Computed values

Q: What does DFT-PBEsol give for Cl replacing Se in 2H-WSe2 (2H polytype, at the measured lattice, charge +1, C3v symmetry)?
A: The ⟨d(Cl–W)⟩ over 3 W neighbors of the defect Cl is 2.447 Å.